Computed values

Q: What does LAK give for HfTiO2 [P321]?
A: The N(E) within ~0.4 eV of EF is 0.078 states/eV per atom.

Task: estimate the DFT-r2SCAN result for CdMn3Te4 [P-3m1] (no spin).
Answer: N(E) within ~0.4 eV of EF 0.668 states/eV per atom

Task: estimate the r2SCAN+D3(BJ) result for ordered WSe₀.₅Te₁.₅ [Pm, No. 6] (+3% uniaxial strain along [010]).
Answer: N(E) within ~0.4 eV of EF 0.231 states/eV per atom, E_strained − E_unstrained 8.111 meV per atom and uniaxial normal stress (compression negative) 3.440 GPa

Q: What does rSCAN give for Ag₂V₃S₆Te [P6̄2m, No. 189]?
A: The N(E) within ~0.4 eV of EF is 0.433 states/eV per atom.

Task: estimate the DFT-PBEsol result for PdPt₂Co₃O₆ [C2/m, No. 12] (+1.2% biaxial strain in the (001) plane).
Answer: N(E) within ~0.4 eV of EF 0.273 states/eV per atom, E_strained − E_unstrained 3.529 meV per atom and mean in-plane stress σ∥ (positive = tensile) 4.919 GPa

Q: What does DFT-PBEsol give for Ti3TaAl8 [Imm2]?
A: The N(E) within ~0.4 eV of EF is 0.471 states/eV per atom.

Q: What does DFT-PBEsol give for NaVS₂ [C2/m, No. 12] (+4.5% biaxial strain in the (001) plane) (remark: doubtful)?
A: The N(E) within ~0.4 eV of EF is 0.746 states/eV per atom.

Q: What does DFT-PBE give for TiTa₅Ru₆ [P2/m, No. 10] (-3% biaxial strain in the (010) plane)?
A: The N(E) within ~0.4 eV of EF is 0.632 states/eV per atom, the E_strained − E_unstrained is 37.68 meV per atom and the mean in-plane stress σ∥ (positive = tensile) is -13.34 GPa.

Task: estimate the PBE+D3(BJ) result for HfSeTe [C2/m, No. 12] (Cm order with 58% unlike pairs).
Answer: N(E) within ~0.4 eV of EF 0.181 states/eV per atom and total energy with respect to the P3m1-ordered phase -0.326 meV per atom

Q: What does revPBE give for Mg₂VO₄ [Fd3̄m, No. 227] (spins ferromagnetic) (remark: doubtful: the average over energy may be far from the value at the Fermi level itself, and can even change the other way)?
A: The N(E) within ~0.4 eV of EF is 0.367 states/eV per atom.

Q: What does LAK give for SrLi₉Co₂ [P6/mmm, No. 191]?
A: The N(E) within ~0.4 eV of EF is 0.405 states/eV per atom, the DOS spin polarization near EF is -36.27 % and the maximum atom-resolved spin moment is 1.972 Bohr magnetons.

Task: estimate the DFT-PBEsol result for Y₅Sb₃ [P6₃/mcm, No. 193] (+2% uniaxial strain along [1-100], other dimensions held).
Answer: N(E) within ~0.4 eV of EF 0.778 states/eV per atom, E_strained − E_unstrained 4.390 meV per atom and uniaxial normal stress (compression negative) 2.602 GPa